Calculated properties

Q: What does HSE06 give for Sc on Hf's site next to Si on Hf's site in HfO2 (Pca21) (charge 0, spin 1/2, about C1 symmetry, nucleus: Hf with 7 O at 2.03 to 2.29 Å, 4.77 Å from the atom with the most spin) (remark: a lower, rearranged state exists; the electron may be partly the host's own)?
A: The net spin on the atom (in its Voronoi cell) is 0.000 electrons.

Task: estimate the HSE06 result for Ga_Si–Ga_Si in zinc-blende Si0.5Ge0.5 (an ordered alloy, charge -1, spin 1/2, about C2v symmetry, nucleus: Si with 4 Ge at 2.39 to 2.41 Å, 4.58 Å from the atom with the most spin, mean of 4 alike) (remark: the cell is far too small for this state).
Answer: net spin on the atom (in its Voronoi cell) 0.004 electrons, net p spin on the atom (in its PAW sphere) 0.001 electrons and net d spin on the atom (in its PAW sphere) 0.001 electrons

Task: estimate the r2SCAN on HSE06 geometries result for Ta on Hf's site next to Y on Zr's site in HfZrO4 (Pc) (polar orthorhombic phase, Hf and Zr in alternate (001) planes, charge -1, spin 1/2, about C1 symmetry, nucleus: Zr with 7 O at 2.05 to 2.25 Å, 3.46 Å from the atom with the most spin).
Answer: net spin on the atom (in its Voronoi cell) 0.014 electrons

Task: estimate the r2SCAN on HSE06 geometries result for N_i–Ti_Si in 4H-CSi (P63mc) (4H polytype, charge 0, spin 1/2, on the quasi-cubic site of Si, about Cs symmetry, nucleus: Si with 4 C at 1.85 to 1.89 Å, 2.65 Å from the atom with the most spin, mean of 2 alike).
Answer: net spin on the atom (in its Voronoi cell) 0.062 electrons

Task: estimate the HSE06 result for P_Ge–Bi_Ge in Ge (at the measured lattice, charge +1, spin 1/2, about Cs symmetry, nucleus: Ge with 4 Ge at 2.43 to 2.44 Å, 3.76 Å from the atom with the most spin, mean of 2 alike) (remark: this charge is never the stable one).
Answer: net spin on the atom (in its Voronoi cell) 0.012 electrons, net s spin on the atom (in its PAW sphere) 0.003 electrons, net p spin on the atom (in its PAW sphere) 0.001 electrons and net d spin on the atom (in its PAW sphere) 0.001 electrons

Task: estimate the DD-PBE0 on HSE06 geometries result for V_Si–Bi_Si in Si (charge -1, spin 1, about C3v symmetry, nucleus: Si with 3 Si at 2.34 Å and 1 Bi at 2.71 Å, 4.51 Å from the atom with the most spin, mean of 3 alike).
Answer: net spin on the atom (in its Voronoi cell) 0.050 electrons

Task: estimate the r2SCAN on HSE06 geometries result for Ga on As's site next to interstitial H in zinc-blende GaAs (F-43m) (charge 0, spin 1/2, about Cs symmetry, nucleus: As with 4 Ga at 2.44 to 2.47 Å, 3.95 Å from the atom with the most spin, mean of 2 alike).
Answer: net spin on the atom (in its Voronoi cell) 0.038 electrons

Q: What does PBEsol on HSE06 geometries give for Nb_Sn–Al_Sn in tetragonal rutile O2Sn (charge +1, spin 1/2, about Cs symmetry, nucleus: Nb with 6 O at 1.89 to 2.08 Å, part of the defect, 4.69 Å from the atom with the most spin)?
A: The net spin on the atom (in its Voronoi cell) is -0.002 electrons.

Task: estimate the r2SCAN on HSE06 geometries result for Tc_Ti in antiferrodistortive O3SrTi (charge +2, spin 1/2, about C1 symmetry, nucleus: Ti with 6 O at 1.89 to 2.01 Å, 3.94 Å from the atom with the most spin) (remark: some of the distortion may be the host's own).
Answer: net spin on the atom (in its Voronoi cell) 0.008 electrons

Q: What does HSE06 give for P_N–Be_Ga in GaN (charge 0, spin 1/2, about Cs symmetry, nucleus: P with 3 Ga at 2.24 to 2.25 Å and 1 Be at 2.25 Å, part of the defect and with the most spin)?
A: The net spin on the atom (in its Voronoi cell) is 0.479 electrons, the net s spin on the atom (in its PAW sphere) is 0.018 electrons and the net p spin on the atom (in its PAW sphere) is 0.303 electrons.

Q: What does DD-PBE0 on HSE06 geometries give for Mn_B in c-BN (charge -1, spin 5/2, about Td symmetry, nucleus: Mn with 4 N at 1.86 Å, part of the defect and with the most spin)?
A: The net spin on the atom (in its Voronoi cell) is 4.183 electrons.

Task: estimate the DD-PBE0 on HSE06 geometries result for Os on Ti's site in rutile TiO2 (P42/mnm) (charge +3, spin 1/2, about D2h symmetry, nucleus: Ti with 6 O at 1.91 to 2.09 Å, 3.64 Å from the atom with the most spin, mean of 4 alike).
Answer: net spin on the atom (in its Voronoi cell) 0.007 electrons